| Crystal | Case | Method | Remark | Intensity-weighted centroid of the harmonic frequencies [cm-1] |
|---|---|---|---|---|
| a-SiO2 surface at a coverage of 4.1 OH/nm² | band of the rock of CH3 bonded to O (mixed with the bend of OH bonded to Si; 7 modes per cell) at the reacting site before the step O-H* + O-Hf(OMe)3* → (O)2Hf(OMe)2* + MeOH (earlier: Hf(OMe)4 monomer binds at O-H and loses OMe as MeOH), cell covering 1.5 square nanometres | DFT-PBEsol | such values missed their lab check in r2SCAN+rVV10; one small patch, and a learned potential made the glass | 1149 |